Calculated properties

Task: estimate the r²SCAN on HSE06 geometries result for Al on Hf's site next to interstitial Cu in monoclinic HfO2 (space group P21/c) (charge -1, spin 1/2, about C1 symmetry, nucleus: O with 4 Hf at 2.08 to 2.29 Å, 2.47 Å from the atom with the most spin) (remark: this charge is never the stable one; in a test radical the isotropic part was over 25% off the all-electron value).
Answer: ¹⁷O isotropic hyperfine coupling constant -44.1 MHz and anisotropic ¹⁷O hyperfine coupling constant b (A∥ = a + 2b) -8.79 MHz

Q: What does HSE06 give for an Os_Al center in alpha-aluminum(III) oxide (charge 0, spin 1/2, about C3 symmetry, nucleus: O with 4 Al at 1.84 to 1.98 Å, 3.85 Å from the atom with the most spin, mean of 3 alike)?
A: The ¹⁷O isotropic hyperfine coupling constant is -1.46 MHz, the anisotropic ¹⁷O hyperfine coupling constant b (A∥ = a + 2b) is -0.40 MHz, the electric quadrupole interaction constant eQV_zz/h of O-17 is 2.27 MHz, the quadrupolar asymmetry parameter η_Q is 0.40, the site spin magnetisation (Voronoi-cell integration) is 0.001 electrons and the p-orbital spin population in the atom's PAW sphere is 0.001 electrons.